* gas-phase reaction SiMe3(NMe2) → SiMe2(NMe2) + Me: a collision-limit estimate on PBE0-D3(BJ) (remark: not checked against measurements) maximum possible log10 k∞ at 200 °C, k∞ in s⁻¹ -21.6, maximum possible log10 k∞ at 300 °C, k∞ in s⁻¹ -14.6, maximum possible log10 k∞ at 400 °C, k∞ in s⁻¹ -9.7
* gallium-doped tetragonal Hf0.5Zr0.5O2 (space group P42/nmc) with Ga on 6.25% of its cation sites and compensating vacancies on 1.56% of its O sites, on a (001) polar-phase template at -2% epitaxial strain, in its own energetically favored orientation, one Hf15Zr15Ga2O63 quasirandom configuration: LDA (remark: not checked against measurements) average ion-clamped dielectric constant ε_∞ 5.32
* dissociation of adsorbed SiCl2F2 into SiClF2* and Cl* on Si-terminated NbSi2(10-12): harmonic transition-state theory on optB88-vdW//rev-vdW-DF2 (remark: the same calculation in rev-vdW-DF2 missed its lab check on barriers) log10 of the rate constant of the forward reaction in s⁻¹ at 200 °C 7.4, log10 of the rate constant of the forward reaction in s⁻¹ at 300 °C 8.2, log10 of the rate constant of the forward reaction in s⁻¹ at 400 °C 8.8, log10 of the backward rate constant in site⁻¹ s⁻¹ at 300 °C and unit coverages 0.4, log10 of the reaction probability per gas-surface collision at 300 °C -4.5
* the gas-phase dissociation BCl2(OSiH3)⁺ → BCl(OSiH3) + Cl⁺: ωB97M-V//ωB97X-D3(BJ) (remark: not checked against measurements) energy change on dissociation at 0 K 7.52 eV
* Σ9 (221)[1-10] symmetric tilt grain boundary in diamond-cubic Si: PBEsol (remark: from thin grains and few k-points, so it can be tenths of an eV off) highest occupied level relative to the bulk valence band maximum -0.06 eV, lowest empty level relative to the bottom of the bulk conduction band 0.06 eV
* CH4 bound to the (001) face of β-Mo2N terminated by both molybdenum and nitrogen: rev-vdW-DF2 (remark: this method missed its lab check on binding energies) harmonic Gibbs free energy of adsorption at 10 Pa and 200 °C 0.68 eV, harmonic Gibbs free energy of adsorption at 10 Pa and 300 °C 0.85 eV, harmonic Gibbs free energy of adsorption at 10 Pa and 400 °C 1.02 eV
* free-standing fluorite (Fm-3m) CeO2(111) slab with 6 cation layers, clean surface: one-shot HSE06 on r2SCAN+rVV10 orbitals and geometries (remark: not checked against measurements) surface energy (mean of both faces) 0.8 J/m^2, energy relative to the bulk cubic (fluorite, Fm-3m) phase 213.2 meV per cation
* HCl precursor or reactant on a fluorinated α-Al2O3(0001) surface with 15.3 bridging fluorine atoms per nm², molecular adsorbate, areal density 0.73 nm⁻²: r2SCAN+rVV10 shortest nonbonded H···F distance between adsorbate H and surface F 2.42 angstrom, largest change in Cl–H bond distance upon adsorption 0.002 angstrom
* alpha-cristobalite SiO2 (101) surface carrying 4.9 × 10¹⁴ single silanols/cm², band of the C-H stretch of CH bonded to two C and Ru (4 modes per cell) at the reacting site after the step O-H* + Ru(EtCp)(dmpd) → O-Ru(EtCp)* + Hdmpd (dmpd = 2,4-dimethylpentadienyl), slab model with a cell area of 1.6 nm²: PBEsol (remark: such values missed their lab check in r2SCAN+rVV10; the product may have lower forms) intensity-weighted mean harmonic frequency 3122 cm-1
* the aqueous cleavage of the Al-As bond of AlCl2(H2O)-AsH2 (a cluster model of AlAs) by acid hydrolysis with H3O⁺, 3 further explicit waters, etchant at 1 mol/L, hydrolysis: r2SCAN-D4/SMD//B3LYP-D4 (remark: this method missed its lab check; the change with temperature is unreliable; the metal has fewer neighbors than in many solids, so may react far more easily than its film; the metal may hold too few waters; ωB97M-V's barriers on metals are below measured ones) common logarithm of the transition-state theory (TST) rate per bond per second in 1 molar etchant at 80 °C 7.3, common logarithm of the transition-state theory (TST) rate per bond per second in 1 molar etchant at 160 °C 6.4
* PdSrSi (P213), after r2SCAN structural relaxation: r2SCAN + Boltzmann transport with a constant relaxation time (remark: this method missed its lab check on Hall coefficients for a constant mean free path) weak-field ordinary Hall coefficient at 295 K 13.0 ×10⁻¹⁰ m³/C
* monolayer MoS2, after adsorbing 2.9 H per nm², removal of one surface atom as SH(g), 1.40 nm² cell: rev-vdW-DF2//r2SCAN+rVV10 (remark: not checked against measurements; an upper bound) removal energy at the easiest site found, with any ligands taken from the surface -0.14 eV